Calculated properties

crystal  system  functional  remark  ⁶⁷Zn quadrupole coupling constant (C_Q) [MHz]
amorphous InGaZnO4 of low density (5.24 g/cm³)  Zn atom (bonded to 4 O at 1.92 to 2.01 Å), defect-free, quenched sample 3  HSE06 on r2SCAN geometries  such values missed their lab check; a learned potential made the glass  38.4